Simulation summary

anatase-type SnO2; rigid-ion Morse (force field); energy relative to the Pnma structure: -155.6 meV/atom
AgTlTe (P-6m2); M06-SX (remark: doubtful: it includes the strain energy of another functional's geometry); energy relative to the Pnma structure: 54.02 meV/atom